Computed values

Task: estimate the PET-OMat-S (machine-learned potential) result for the Mg-Pd-Tl compound Mg$_{4}$PdTl (space group I422, No. 97).
Answer: volume 22 Å³/atom